Simulation summary

We ran r2SCAN on AlCuIrMg [F-43m] and found that its average net Bader charge per Mg atom is 1.61 e, its average net Bader charge per Ir atom is -2.94 e, its average net Bader charge per Cu atom is -0.55 e and its average net Bader charge per Al atom is 1.87 e. When AlTi3N [C2/m] is calculated with r2SCAN, the average net Bader charge per Ti atom is 1.01 e, the average net Bader charge per Al atom is -1.06 e and the average net Bader charge per N atom is -1.99 e. When Y2Fe3Rh2B4 [Fmmm] is calculated with r2SCAN, the average net Bader charge per Y atom is 1.75 e, the average net Bader charge per Fe atom is -0.03 e, the average net Bader charge per Rh atom is -0.54 e and the average net Bader charge per B atom is -0.58 e. When CuCaN [P4/mmm] is calculated with r2SCAN, the average net Bader charge per Ca atom is 1.45 e, the average net Bader charge per Cu atom is 0.17 e and the average net Bader charge per N atom is -1.62 e. We ran r2SCAN on NiLaPN [P4/nmm] and found that its average net Bader charge per La atom is 1.75 e, its average net Bader charge per Ni atom is -0.01 e, its average net Bader charge per P atom is 0.20 e and its average net Bader charge per N atom is -1.94 e. We ran r2SCAN on AgK3F7 [Cm] and found that its average net Bader charge per K atom is 0.90 e, its average net Bader charge per Ag atom is 1.77 e and its average net Bader charge per F atom is -0.64 e. We ran r2SCAN on BaTh(PO4)2 [C2/c] and found that its average net Bader charge per Ba atom is 1.73 e, its average net Bader charge per Th atom is 2.91 e, its average net Bader charge per P atom is 3.87 e and its average net Bader charge per O atom is -1.55 e. When CuAuSe3S [P21/m] is calculated with r2SCAN, the average net Bader charge per Cu atom is 0.47 e, the average net Bader charge per Au atom is 0.29 e, the average net Bader charge per Se atom is -0.10 e and the average net Bader charge per S atom is -0.47 e. When Hf4CoPd [P4/mcc] is calculated with r2SCAN, the average net Bader charge per Hf atom is 0.89 e, the average net Bader charge per Co atom is -1.99 e and the average net Bader charge per Pd atom is -1.59 e. We ran r2SCAN on Sc3N2S [P-3m1] and found that its average net Bader charge per Sc atom is 1.77 e, its average net Bader charge per N atom is -1.96 e and its average net Bader charge per S atom is -1.40 e. We ran r2SCAN on Nb11Ru [Immm] and found that its average net Bader charge per Nb atom is 0.13 e and its average net Bader charge per Ru atom is -1.46 e. We ran r2SCAN+rVV10 on C9H18F3O3STe2 [P-1] and found that its average net Bader charge per C atom is 0.14 e, its average net Bader charge per H atom is 0.03 e, its average net Bader charge per O atom is -1.40 e, its average net Bader charge per Te atom is 0.52 e, its average net Bader charge per S atom is 3.51 e and its average net Bader charge per F atom is -0.68 e. We ran r2SCAN on Ba2MgPt4Sn3 [P-4m2] and found that its average net Bader charge per Ba atom is 1.30 e, its average net Bader charge per Mg atom is 1.52 e, its average net Bader charge per Pt atom is -1.38 e and its average net Bader charge per Sn atom is 0.47 e. When Nb3V3Rh2 [Pmm2] is calculated with r2SCAN, the average net Bader charge per Nb atom is 0.61 e, the average net Bader charge per V atom is 0.66 e and the average net Bader charge per Rh atom is -1.90 e. When Cs6Br5Cl [C2/m] is calculated with r2SCAN+rVV10, the average net Bader charge per Cs atom is 0.84 e, the average net Bader charge per Br atom is -0.83 e and the average net Bader charge per Cl atom is -0.86 e. We ran r2SCAN on CaSr2Ba [F-43m] and found that its average net Bader charge per Ba atom is 0.53 e, its average net Bader charge per Sr atom is 0.42 e and its average net Bader charge per Ca atom is -1.36 e.